DFT results

La2RhPdAu (P21/m) by DFT (r2SCAN) → quadrupole asymmetry parameter for palladium 0.03
Zn4MnSe5 (Cm) by DFT (r2SCAN) → Zn RMS displacement per axis at 298 K 0.117 Å, Mn RMS displacement per axis at 298 K 0.119 Å, Se RMS displacement per axis at 298 K 0.102 Å
LN-type zinc tin trioxide, Sn_i, in the growth that favours it most by r²SCAN with HSE06 band edges (remark: further charges may be stable) → formation energy with the Fermi level at midgap -1.96 eV
CdSO4·H2O (P2_1/c), H_i by r²SCAN with HSE06 band edges → transition level (+1/-1) below E_c 1.53 eV
LiCl5 (Cm) by r²SCAN+rVV10 shifted to the HSE06 gap → constringence 15
Cmcm niobium monoboride (111) on Pnnm iron diselenide (010) by r²SCAN+rVV10 with HSE06 band edges (remark: this method failed a lab check: a barrier's change between two metals on one substrate) → Schottky barrier to the conduction band 0.82 eV, Schottky barrier to the valence band 0.73 eV
KLi4NbO5 (P-1), V_O, site 2i at 0.42 0.71 0.87, in the growth that favours it most by r²SCAN with HSE06 band edges → formation energy with the Fermi level at midgap 0.39 eV
Fe5Si3 (Cmmm) by r²SCAN+SOC → magnetocrystalline anisotropy constant 0.067 MJ/m³, magnetic anisotropy ΔE 0.012 meV per magnetic atom
MgV2O4 (P-1) by DFT (r2SCAN) → lowest magnon velocity 3.0 km/s
germanium(110) contacted by niobium nitride by DFT (r2SCAN) → interface energy E_int 1.42 J/m^2
PtSi3P2 (P1), O_P, site 1a at 0.94 0.56 0.6 by hybrid DFT (HSE06) → donor level (+1/0) above E_v 0.60 eV, donor level (+1/0) below E_c 0.42 eV, acceptor level (0/-1) above E_v 0.85 eV, acceptor level (0/-1) below E_c 0.17 eV
V4Cr3Pt (P4/mmm) by DFT (r2SCAN) → main component V_zz of the EFG tensor at Pt 5.09 ×10²¹ V/m², quadrupole asymmetry parameter for platinum 0.00
CuNb3O8 (P2_1/c), Cu_Nb, site 4e at 0.25 0.75 0.42, in the growth that favours it most by r²SCAN with HSE06 band edges (remark: further charges may be stable) → formation energy at the VBM for charge state -3 2.00 eV, formation energy at the VBM for charge state -4 3.00 eV
zinc-blende aluminium phosphide (F-43m), Al_P by r²SCAN with HSE06 band edges → zero-phonon line for electron capture in charge state +1 1.31 eV, E_rel (e⁻ capture at q = +1) 0.38 eV, average phonon energy ⟨ħω⟩ for electron trapping at a defect of charge +1 38 meV, peak emission energy E_em for electron capture at charge +1 (if radiative) 0.92 eV, emission FWHM at 300 K for electron capture in charge state +1 0.36 eV
Ba2AlNbO6 (barium aluminum niobate) (Fm-3m), Si_Al by r²SCAN with HSE06 band edges (remark: further charges may be stable) → donor level (+1/0) below E_c 0.56 eV
Ni2Rh2Ir (R-3m) by DFT (r2SCAN) → main component V_zz of the EFG tensor at Ir 7.94 ×10²¹ V/m², quadrupole asymmetry parameter for iridium 0.00, abs(C_Q) for Ir 157 MHz, highest pure quadrupole resonance frequency of iridium 78.3 MHz